* Cr2MoAu12 (space group I4/m): DFT (r2SCAN) near-Fermi-level density of states (DOS, window half-width ≈ 0.4 eV) 0.514 states/eV per atom, spin polarisation near the Fermi level 43.89 %, maximum site-projected spin moment 3.879 μB, energy of mixing ΔE_mix (reference states: CrAu4 and MoAu4, both in space group I4/m) -27.94 meV atom⁻¹
* Mg2RhAl4Ge2 (space group C2/m): hybrid DFT (HSE06) near-Fermi-level density of states (DOS, window half-width ≈ 0.4 eV) 0.170 states/eV per atom
* Ti2CoIr3 (space group Pmn21): v2-sregTM near-Fermi-level density of states (DOS, window half-width ≈ 0.4 eV) 0.741 states/eV per atom
* Ta2Ti6Si5Ge3 (space group Pm), Nb substituting for Ta (next to 3 Ge, 5 Si, 2 Ta and 2 Ti), 1 in 4: rev-vdW-DF2 near-Fermi-level density of states (DOS, window half-width ≈ 0.4 eV) 0.600 states/eV per atom
* Au4Cu5 (space group I4/mmm), Pt(Cu) (next to 6 Au and 6 Cu), 1 in every 15 substituted: DFT-LDA near-Fermi-level density of states (DOS, window half-width ≈ 0.4 eV) 0.284 states/eV per atom
* AuSn2 (space group C2/c): DFT (r2SCAN) near-Fermi-level density of states (DOS, window half-width ≈ 0.4 eV) 0.406 states/eV per atom
* Fe3PtPdNi3 (space group P4mm), neutral Ni(Fe) (next to 4 Fe, 4 Ni and 4 Pd), 32-atom supercell: hybrid DFT (HSE06) near-Fermi-level density of states (DOS, window half-width ≈ 0.4 eV) 0.373 states/eV per atom, spin polarisation near the Fermi level -55.08 %, net spin magnetic moment per cell 48.71 μB, maximum site-projected spin moment 3.498 μB
* LaNiGeN (space group P4/nmm), neutral Ni(Ge), 32-atom supercell: vdW-DF2 near-Fermi-level density of states (DOS, window half-width ≈ 0.4 eV) 0.503 states/eV per atom
* Cu5AuAg2In6Sn2 (space group Fmm2): DFT (PBEsol) (remark: doubtful) near-Fermi-level density of states (DOS, window half-width ≈ 0.4 eV) 0.303 states/eV per atom
* V5Se4 (space group I4/m): r²SCAN-L near-Fermi-level density of states (DOS, window half-width ≈ 0.4 eV) 0.703 states/eV per atom
* Mg2ScPd (space group Cmcm), Ti(Sc), 1 in every 6 substituted: DFT (PBEsol) near-Fermi-level density of states (DOS, window half-width ≈ 0.4 eV) 0.707 states/eV per atom
* ZrNi3S3 (space group R-3), Al(Ni), 1 in every 12 substituted: DFT (r2SCAN) near-Fermi-level density of states (DOS, window half-width ≈ 0.4 eV) 0.496 states/eV per atom, spin polarisation near the Fermi level -17.64 %, net spin magnetic moment per cell 2.307 μB, maximum site-projected spin moment 0.454 μB
* FeNi3B2 (space group C2), Zn(Ni) (next to 4 B, 4 Fe and 7 Ni), x_Zn = 5.56%: DFT (r2SCAN) near-Fermi-level density of states (DOS, window half-width ≈ 0.4 eV) 0.526 states/eV per atom, spin polarisation near the Fermi level -32.71 %, net spin magnetic moment per cell 17.04 μB, maximum site-projected spin moment 2.595 μB
* Sr2Pd2Au2As2BiSb (space group Imma): hybrid DFT (HSE06) near-Fermi-level density of states (DOS, window half-width ≈ 0.4 eV) 0.349 states/eV per atom, energy of mixing ΔE_mix (reference states: SrPdAuAsSb and SrPdAuAsBi, both in space group P4/nmm) -4.075 meV atom⁻¹
* Zr3AlC2 MAX phase, Pd(Al), 1 in every 6 substituted: DFT (r2SCAN) near-Fermi-level density of states (DOS, window half-width ≈ 0.4 eV) 0.312 states/eV per atom
* FeMn5Pt4 (space group Amm2): DFT (r2SCAN) near-Fermi-level density of states (DOS, window half-width ≈ 0.4 eV) 0.561 states/eV per atom, spin polarisation near the Fermi level -20.86 %, maximum site-projected spin moment 4.161 μB
* VMo5Ge2 (space group P-4m2): BEEF-vdW near-Fermi-level density of states (DOS, window half-width ≈ 0.4 eV) 0.523 states/eV per atom
* Ba2Zn4Ga3Si (space group P-4m2), neutral V(Zn) (site 3 of 3), 30-atom supercell: hybrid DFT (HSE06) near-Fermi-level density of states (DOS, window half-width ≈ 0.4 eV) 0.392 states/eV per atom
* HfNi2Ru4Zn (space group Amm2): hybrid DFT (HSE06) near-Fermi-level density of states (DOS, window half-width ≈ 0.4 eV) 0.629 states/eV per atom, Voigt–Reuss–Hill shear modulus 76.72 GPa, VRH Young's modulus 205.5 GPa, ω_max(Γ) of the simulation cell 249.2 cm-1, Hill-averaged Poisson ratio 0.340, speed of sound (longitudinal, polycrystalline) 5.197 km/s
* TiCr (space group P63/mmc), Fe substituting for Cr, 1 in 18: DFT (PBEsol) near-Fermi-level density of states (DOS, window half-width ≈ 0.4 eV) 1.131 states/eV per atom
* La5Ir2Sb (space group Fmmm), neutral La vacancy (3-fold site), 32-atom cell: DFT (r2SCAN) near-Fermi-level density of states (DOS, window half-width ≈ 0.4 eV) 0.872 states/eV per atom
* YSi3 (space group I4/mmm): DFT-LDA near-Fermi-level density of states (DOS, window half-width ≈ 0.4 eV) 0.373 states/eV per atom
* MgRh2In (space group Fm-3m): hybrid DFT (HSE06) near-Fermi-level density of states (DOS, window half-width ≈ 0.4 eV) 0.265 states/eV per atom
* Ti2ZnN MAX phase, Sb(Zn), 1 in every 8 substituted: DFT (r2SCAN) near-Fermi-level density of states (DOS, window half-width ≈ 0.4 eV) 0.446 states/eV per atom
* TiTa4NbC6 (space group Pmm2), Sn(Nb), 1 in every 4 substituted: optB88-vdW near-Fermi-level density of states (DOS, window half-width ≈ 0.4 eV) 0.319 states/eV per atom
* HfPt4Se9Te (space group P3m1), neutral V(Pt) (site 4 of 4), 45-atom supercell: DFT (r2SCAN) near-Fermi-level density of states (DOS, window half-width ≈ 0.4 eV) 0.295 states/eV per atom
* Sc2Cu3AgAl6 (space group P-6m2): OFR2 near-Fermi-level density of states (DOS, window half-width ≈ 0.4 eV) 0.302 states/eV per atom
* Cr2GaC MAX phase (space group P63/mmc), Zr substituting for Ga, 25% Zr: DFT-LDA near-Fermi-level density of states (DOS, window half-width ≈ 0.4 eV) 0.886 states/eV per atom
* Ba2Pb2TaNb3O12 (space group I4mm): BEEF-vdW near-Fermi-level density of states (DOS, window half-width ≈ 0.4 eV) 0.315 states/eV per atom
* famatinite Cu3SbS4 (space group I-42m): HSE03 near-Fermi-level density of states (DOS, window half-width ≈ 0.4 eV) 0.023 states/eV per atom
* TiAl2 (space group I41/amd), Co substituting for Al (next to 8 Al and 4 Ti), 1 in 16: DFT-LDA near-Fermi-level density of states (DOS, window half-width ≈ 0.4 eV) 0.520 states/eV per atom
* Ti2Se3 (space group R-3), Sn(Ti) (site 3 of 3), x_Sn = 25%: hybrid DFT (HSE06) (remark: doubtful: the average over energy may be far from the value at the Fermi level itself, and can even change the other way) near-Fermi-level density of states (DOS, window half-width ≈ 0.4 eV) 0.249 states/eV per atom